Computed values

TaWCo₄ (F4̄3m) by PBEsol => magnetic moment 0.22 μB per atom
HfVC (P3m1) by r2SCAN => magnetic moment 0.24 μB per atom
Cu₂CoMnO₄ (I4̄m2), +1% biaxial strain parallel to (001) by LDA+U => magnetic moment 0.92 μB per atom
NiRh₂F₈ (P2₁/c) by r2SCAN => magnetic moment 0.18 μB per atom